Calculated properties

Ir16ZnAl15 (Fm-3m) by DFT-r2SCAN → B_0 252 GPa
LaO₉Ta₂V (Pna2₁) by DFT-r2SCAN → formation enthalpy -3.2 eV atom⁻¹